First-principles data

At the r2SCAN level, a pair made of C substituting for B and a missing N atom in h-BN (at the measured lattice, charge +1, Cs symmetry, atom: the defect's C, with 2 N as neighbours) shows a N–C–N valence angle of 124 °.